{"formula": "La3Sb2S", "sg": "Fddd", "xc": "r2SCAN+rVV10", "total DOS at the Fermi energy calculated with SOC [per eV per atom]": 0.34}
{"formula": "Sc2Ti2BiSb", "sg": "I4mm", "xc": "DFT (r2SCAN)", "total DOS at the Fermi energy calculated with SOC [per eV per atom]": 0.64}
{"formula": "PdAlIrO6", "sg": "P-31c", "xc": "DFT (r2SCAN)", "total DOS at the Fermi energy calculated with SOC [per eV per atom]": 0.31}
{"formula": "Y5AuGa2", "sg": "I4/mcm", "xc": "DFT (r2SCAN)", "total DOS at the Fermi energy calculated with SOC [per eV per atom]": 0.69}
{"formula": "Y2ZrSb3", "sg": "I4/mmm", "xc": "r2SCAN+rVV10", "total DOS at the Fermi energy calculated with SOC [per eV per atom]": 0.34}
{"formula": "Sc3Hf2Co2", "sg": "C2/m", "xc": "DFT (r2SCAN)", "total DOS at the Fermi energy calculated with SOC [per eV per atom]": 0.82, "cohesive energy including spin-orbit coupling [eV atom⁻¹]": 4.90}
{"formula": "Ti5Sn3", "sg": "P63/mcm", "xc": "DFT (r2SCAN)", "total DOS at the Fermi energy calculated with SOC [per eV per atom]": 0.68}
{"formula": "InGa4Bi", "sg": "F-43m", "xc": "DFT (r2SCAN)", "total DOS at the Fermi energy calculated with SOC [per eV per atom]": 0.46}
{"formula": "LaNiSnSi", "sg": "Cmcm", "xc": "DFT (r2SCAN)", "total DOS at the Fermi energy calculated with SOC [per eV per atom]": 0.41}
{"formula": "Y4SnSb3", "sg": "Pm-3m", "xc": "r2SCAN+rVV10", "total DOS at the Fermi energy calculated with SOC [per eV per atom]": 0.29}
{"formula": "Na4Cd3PaO8", "sg": "R-3m", "xc": "DFT (r2SCAN)", "total DOS at the Fermi energy calculated with SOC [per eV per atom]": 0.30}
{"formula": "Ca2Ir2ZnGa3", "sg": "Cm", "xc": "DFT (r2SCAN)", "total DOS at the Fermi energy calculated with SOC [per eV per atom]": 0.47}